First-principles data

* 2H-MoS2 [P63/mmc], Cl on S's site next to a vacancy of Mo, 2H polytype, at the measured lattice, charge -3, atom: Cl with 2 Mo at 2.45 to 2.46 Å and 5 S at 3.08 to 3.17 Å, part of the defect: PBEsol ΔSCF on r2SCAN geometries (remark: such values missed their lab check, which had only other elements) Cl 2p core-level binding energy shift relative to substitutional Cl on the S site in charge state +1 -2.81 eV
* C on O's site with added H near the interface of amorphous Al2O3 on amorphous InGaZn4O7, 1.9 Å into the amorphous InGaZn4O7 from interface 1: r2SCAN meta-GGA (remark: one site in one model; includes a wider rearrangement of the stack; the passivant doesn't stay bonded at the defect; its depth differs with its charge; not checked against measurements) energy released on binding a free H atom, with the defect in charge state +2 both before and after 2.29 eV
* orthorhombic iridium monosilicide [Pnma], vacancy-mediated Zn diffusion, Si-substitutional, in a pair with V_Si, axes chosen so that c > a > b: PBEsol on r2SCAN geometries (remark: the same calculation in r2SCAN missed its lab check) activation energy of diffusion at a fixed vacancy concentration 0.84 eV
* diamond-cubic germanium, (P_Ge + As_Ge) complex, net magnetization 1 μB (q = +1), 0 μB (q = 0), metastable geometry for q = 0: HISS (remark: the pair isn't bound at some charges; such barriers missed their lab check, and real ones can be far lower) Marcus barrier for electron capture in charge state +1 0.11 eV, hole capture barrier E_b (classical, CCD, initial charge state q = 0) 0.21 eV, activation barrier for capture of a hole at charge 0, Marcus model 0.20 eV
* SiO2 on 4H-SiC(1-100), O atom (bonded to 2 Si at 1.60 to 1.61 Å with an angle of 148°; 4.8 Å from the defect's centre; 2.5 Å into the amorphous SiO2 from the interface) at an O vacancy (charge 0; 5.4 Å into the amorphous SiO2 from the interface) in a stack: r2SCAN ΔSCF on HSE06 geometries (remark: atoms' shifts narrowly missed their lab check; one small model of the interface) core-level shift (CLS) of O 1s from its mean binding energy inside the pristine (defect-free) amorphous SiO2 -0.38 eV
* splitting of surface-bound SiH3Cl into surface-bound SiH3 and Cl on the Co/Si-terminated (100) face of CoSi already carrying 4.3 PF3 adsorbates per square nanometer, cell cross-section 1.17 nm^2: harmonic transition-state theory on rev-vdW-DF2 (remark: this method missed its lab check on clean surfaces' barriers) log10 k_b (s⁻¹ per site, unit coverages) at 300 °C 4.3, log₁₀ of the reaction probability per gas-surface collision at 300 °C, without blocking by the layer -1.6
* polar orthorhombic (Pca21) HfO2 with Sn on 6.25% of the cation sites, (001)-oriented film, ε = 0% (biaxial), one Hf30Sn2O64 special quasirandom structure, monodomain, x1 along the long cell axis, x3 along P referenced to fluorite: r2SCAN+rVV10 frozen-ion piezoelectric constant e33 0.60 C/m², ion-relaxation contribution to e33 -2.21 C/m², clamped-ion elastic constant C33 453 GPa
* ordered Hf0.5Zr0.5O2 [Pc], point defect Au_Hf, net magnetization 1 μB (q = -2), 0 μB (q = -3): r2SCAN + one-dimensional multiphonon theory with HSE06 coupling (remark: it has rearranged away from the named sites; one vibration describes it poorly; depends on where the coupling is taken; such values missed their lab check badly, and real capture can be far faster) direct multiphonon electron capture cross-section at 300 K, charge state -2 1.8e-19 cm²
* isolated Ni adatom at a close-packed step edge of Cu(100): transition-state theory on RPBE with r2SCAN+rVV10's prefactor (remark: the same calculation in r2SCAN+rVV10 missed its lab check on barriers) step-down hop rate per path at 25 °C 8.6e-06 s⁻¹, step-down hop rate per path at 100 °C 0.032 s⁻¹, step-down hop rate per path at 250 °C 370 s⁻¹, step-down hop rate per path at 400 °C 66000 s⁻¹
* orthorhombic tantalum(V) nitride [Cmcm], point defect Au_Ta, 8f Wyckoff site, 6 N neighbours, mean distance 2.09 Å: HSE06 hybrid DFT (remark: a further charge may be stable) most positive stable charge state 0.00 e, minimum stable charge q_min -4 e
* hydroxylated wurtzite ZnO(0001), with 5.6 bridging OH per nm², reaction O-H* + BCl3 → O-BCl2* + HCl (first ligand exchange), 1.08 nm² cell: rev-vdW-DF2//r2SCAN+rVV10 (remark: r2SCAN+rVV10 missed its lab check on barriers; a barrierless path may exist; a higher saddle may lie on the way; other bonds change too; the polar slab has an unscreened field; the saddle may be that of another motion) barrier height above an intermediate 1.56 eV, transition state energy E_TS referenced to the non-interacting reactants -1.75 eV, reverse activation barrier from an intermediate 1.23 eV, overall kinetic barrier (largest E_later − E_earlier over all pairs of states, counting desorption) 1.97 eV
* hexagonal silicon carbide [P63mc], N interstitial at the C-core 90° basal Shockley partial dislocation, 4H polytype, Burgers vector 1/3⟨1-100⟩, line along ⟨11-20⟩, glide plane (0001), core structure: glide set, with the double-period reconstruction, one defect per 12.3 Å of line: r2SCAN meta-GGA (remark: this method missed its lab check in Si) dislocation binding energy for a Fermi level 0.48 eV above the valence band maximum, positive if attractive 4.60 eV, dislocation binding energy for a Fermi level 2.4 eV above the valence band maximum, positive if attractive 3.81 eV
* bare (0001) β-Si3N4, O atom (bonded to C and Ti; one of 2 alike) of intact adsorbed Ti(OiPr)4, adsorbate coverage of 0.67 per nm²: r2SCAN+rVV10 (remark: the surface is metastable, as it has a lower form) internuclear distance of the oxygen-carbon bond 1.41 angstrom, internuclear distance of the oxygen-titanium bond 1.80 angstrom, perpendicular height above the outermost heavy atom of the adsorbate-free substrate 2.4 angstrom
* Ta3 cluster adsorbed on Si(111) with 1 ML H (H to top Si atom ratio of 1:1), lowest-energy configuration found, surface reaction allowed: r2SCAN+rVV10 (remark: this method missed its lab check; it reacts with the surface, and a lower structure may well be missing) island binding energy per atom with respect to well-separated adatoms (> 0 if bound) 1.31 eV
* A-type lanthanum oxide, point defect Zn_La, charge -2, spin 1/2, about Cs symmetry, nucleus: O with 1 Zn at 2.14 Å and 3 La at 2.40 to 2.43 Å, 2.14 Å from the atom with the most spin, mean of 3 alike: PBEsol on HSE06 geometries (remark: this charge is never the stable one) ¹⁷O isotropic hyperfine coupling constant -55.2 MHz, uniaxial hyperfine constant b of the oxygen-17 nucleus (A∥ = a + 2b) -5.85 MHz, electric quadrupole interaction constant eQV_zz/h of O-17 -2.63 MHz, N↑ − N↓ in the atom's Voronoi cell 0.054 electrons
* monoclinic arsenic triselenide [C2/m], point defect B_Se, 4i Wyckoff site, 3 As neighbours, mean distance 2.64 Å, most favourable growth conditions, Δμ_B = -0.27 eV and Δμ_Se = -0.2 eV relative to the elemental phases: r2SCAN+rVV10 with HSE06 band edges (remark: not converged with the cell's size; a lower state may be missing; not checked against measurements) formation energy at the VBM for charge state -1 2.84 eV, formation energy at the VBM for charge state -2 3.99 eV